Sn3GeO8 (Immm), interstitial Co
functional: the study of a defect (r2SCAN, against HSE06's band edges)
defect's formation energy in mid-gap, under the growth that favours it: -0.29 eV
interstitial's formation energy in mid-gap, from its element: -0.29 eV

defect chalcopyrite cadmium indium selenide (I-4, no. 82)
functional: a search for surface states (r2SCAN+rVV10)
remark: may differ on a face or cut of like energy
calculated reach of empty surface states into the gap: 0.00 eV
calculated reach of filled surface states into the gap: 0.59 eV
calculated part of the gap that surface states fill: 0.59 eV

trirutile-type magnesium bismuthate
functional: HSE06 hybrid DFT
magnetic moment: 0.00 μB/atom

TiNbC$_2$ (titanium niobium carbide) (R-3m, no. 166), single manganese impurity atom
functional: r2SCAN meta-GGA
heat of solution of Mn: 0.98 eV
heat of solution of Mn at saturation: 1.09 eV
change of volume by one atom of Mn: -3.9 Å³

Nb$_5$GaSb$_2$ (niobium gallium antimonide) (I4/mcm, no. 140), (210) face
functional: r2SCAN meta-GGA
surface energy: 1.85 J/m2

intermetallic CaMn$_2$Bi$_2$ (P-3m1, no. 164)
functional: r2SCAN meta-GGA
remark: with most of the surface rearranged
elongation of the equilibrium shape: 1.34
flatness of the equilibrium shape: 1
share of the equilibrium shape on its main form of face: 99 %
mean surface energy of the equilibrium shape: 0.42 J/m²
formation energy of a 5 nm particle: -0.309 eV per atom
sphericity of the equilibrium shape: 0.80

spinel manganese(IV) oxide
functional: r2SCAN meta-GGA
formation energy: -1.93 eV/atom
measured: MnO2 (phase not stated): formation enthalpy = -124.5 kcal/mol (298 K, crystalline)

La$_5$RuTe$_4$ (lanthanum ruthenium telluride) (I4/m, no. 87), (100) face
functional: r2SCAN meta-GGA
surface energy: 0.57 J/m2